When Y2Mn2AsPO2 [P4mm, No. 99] is calculated with r2SCAN, the formation enthalpy is -2.18 eV atom⁻¹.
We ran r2SCAN on TiMo6Mn [I4/mmm, No. 139] and found that its formation enthalpy is 0.00 eV atom⁻¹.
We ran r2SCAN+rVV10 on Rb2CuAsSe4 [Fddd, No. 70] and found that its formation enthalpy is -0.69 eV atom⁻¹.
When YScS3 [Pnma, No. 62] is calculated with r2SCAN, the formation enthalpy is -2.30 eV atom⁻¹.
When RhSbP [P21/c] is calculated with r2SCAN, the formation enthalpy is -0.49 eV atom⁻¹.
We ran r2SCAN+rVV10 on half-Heusler YNiSb and found that its formation enthalpy is -1.00 eV atom⁻¹.
When ScTiCrB6 [Pmma, No. 51] is calculated with PBE, the formation enthalpy is -0.81 eV atom⁻¹.
When KNaTe2 [P6_3/mmc, No. 194] is calculated with r2SCAN+rVV10, the formation enthalpy is -0.89 eV atom⁻¹.
We ran r2SCAN+rVV10 on SrSi2O2N2 [Cmc2_1, No. 36] and found that its formation enthalpy is -2.32 eV atom⁻¹.
When OsReO4 [Cmmm, No. 65] is calculated with r2SCAN, the formation enthalpy is -1.25 eV atom⁻¹.
We ran r2SCAN on Li2Ni4In2C [P4/mmm, No. 123] and found that its formation enthalpy is -0.11 eV atom⁻¹.
When CsRb2YBr6 [Pc, No. 7] is calculated with r2SCAN+rVV10, the formation enthalpy is -2.10 eV atom⁻¹.